formula & space group & system & functional & remark & result \\
\hline
N1 O1 Ta1 & #12 & tantalum-site germanium (next to 3 N and 3 O), substitution level 1/12 & LDA & - & computed gap between the highest occupied and lowest unoccupied levels 0.286 eV \\
In2 N1 P1 & #156 & phosphorus-site tellurium (site 1 of 2), substitution level 1/8 & LDA & - & computed gap between the highest occupied and lowest unoccupied levels 0.000 eV \\
Ca3 O4 Zn1 & #31 & oxygen-site nitrogen (site 3 of 3), substitution level 1/16 & HISS & - & computed gap between the highest occupied and lowest unoccupied levels 3.351 eV; total spin magnetic moment of the cell 1 μ_B; maximum site-projected spin moment 0.717 μ_B \\
Ga2Al5P4Sb3 & R3m & Sn substituting for Al (site 1 of 5), 20% Sn & HSE06 & - & computed gap between the highest occupied and lowest unoccupied levels 0.000 eV \\
Ge9 Si1 Sn2 & #156 & germanium-site antimony (site 7 of 9), substitution level 1/36 & r2SCAN+rVV10 & - & computed gap between the highest occupied and lowest unoccupied levels 0.000 eV \\
BeCdSn2As4 & I-4 & Si substituting for Sn (site 2 of 2), 1 in 8 & WC & - & computed gap between the highest occupied and lowest unoccupied levels 0.167 eV \\
WSTe & - & In substituting for W (6-fold site) in a sheet, 1 in 12 & HLE16 & - & computed gap between the highest occupied and lowest unoccupied levels 0.000 eV \\
Si4 Sn1 & #119 & neutral vacancy on the tin sublattice, periodic cell with 30 atoms & LAK & - & computed gap between the highest occupied and lowest unoccupied levels 0.000 eV \\
Ba5 Bi3 O1 & #69 & neutral vacancy on the bismuth sublattice (site 2 of 3), periodic cell with 36 atoms & EV93 & doubtful: a missing or small moment may come from starting with too little spin, or none & computed gap between the highest occupied and lowest unoccupied levels 0.000 eV \\
Ga2 In3 P2 Sb3 & #5 & indium-site lead (site 1 of 2), substitution level 1/9 & GGA-PBEsol & - & computed gap between the highest occupied and lowest unoccupied levels 0.000 eV \\
C1 Cs2 O3 & #14 & oxygen-site phosphorus (site 1 of 3), substitution level 1/12 & DD-r2SCANH & - & computed gap between the highest occupied and lowest unoccupied levels 4.113 eV; total spin magnetic moment of the cell 1 μ_B; maximum site-projected spin moment 0.377 μ_B \\
Ba1 F6 In1 V1 & #156 & neutral vacancy on the fluorine sublattice (site 1 of 2), periodic cell with 27 atoms & GGA-PBEsol & - & computed gap between the highest occupied and lowest unoccupied levels 0.000 eV \\